Calculated properties

In2Se3 [R3m] was studied in r²SCAN, where its D_calc equals 5.47 g cm⁻³, its energy above the lowest-energy combination of other phases equals -20 meV per atom and its E_coh equals 3.16 eV/atom. Experiment gives In2Se3 (phase not stated) a density of 5.7 g/cm³ and a cohesive energy of 3.05 eV per atom (heats of formation).